First-principles data

According to hybrid DFT (HSE06), a nitrogen dangling bond with two Si neighbours and one Ga neighbour plus an added F atom, near the interface of Si3N4 grown on the polar faces of Al0.25Ga0.75N (1.3 Å into the amorphous Si3N4 from interface 1, the metal face, (0001), of Al0.25Ga0.75N against Si3N4) (remark: one site in one model; shallow levels aren't counted; a lower structure may be missing; the passivant also bonds to other atoms; the passivant doesn't stay bonded at the defect; the defect moves or rebonds away from this site) has a stable charge with the Fermi level at the VBM of Al0.25Ga0.75N of 0.00 e and a stable charge with the Fermi level at the CBM of Al0.25Ga0.75N of -2 e.